adsorbate-free buckled-dimer Ge(100)-p(2×2) surface, one impact of a neutral 50 eV Ar atom, incident along the normal, aimed at a point 0.1 Å from the middle of the widest gap between the top atoms, on a line that passes 1.88 Å from Ge 1.6 Å below the top and 0.26 Å from Ge 3.0 Å below the top, slab at 0 K by r2SCAN molecular dynamics (remark: one trajectory, not a mean) -> E<sub>kin</sub> of the remaining atoms at the final time step (657 fs) 4.39 eV, end-of-run PE gain (after 657 fs) 4.70 eV, heat carried away to the surrounding material via damping during the entire 657 fs simulation 35.58 eV
HF-dosed α-quartz SiO<sub>2</sub>(0001) (9.7 geminal silanols nm⁻², 5.6 HF nm⁻²), one impact of a neutral 50 eV Ar atom, incident along the normal, aimed at a point 0.1 Å from the highest Si atom, on a line that passes 0.63 Å from O 3.1 Å above the top and 0.63 Å from H 2.6 Å above the top, slab at 0 K by r2SCAN molecular dynamics (remark: the total energy wasn't well conserved; one trajectory, not a mean) -> E<sub>kin</sub> of the remaining atoms at the final time step (246 fs) 14.52 eV, end-of-run PE gain (after 246 fs) 18.03 eV, heat carried away to the surrounding material via damping during the entire 246 fs simulation 10.44 eV